DFT results

formula	case	method	remark	E_seg relative to a substitutional site in bulk Mo (negative if bound) [eV]
Re at the Σ11 symmetric tilt grain boundary of bcc Mo with boundary plane (332) and tilt axis [1-10]	substitutional at a Mo site 3.8 Å from the GB plane, one solute per 0.93 nm²	r2SCAN	this method missed its lab check	-0.07
P at the coincidence interface of Mo(110) with N-terminated TiN(111)	substituting on the most compressed Mo site, one solute atom per 0.98 nm², matched at 14:13 surface cells, rotated by 0.8°, TiN strained by 0.2% and -2.7%	r2SCAN	not checked against measurements; an idealized interface, with no sites tried inside the TiN	1.08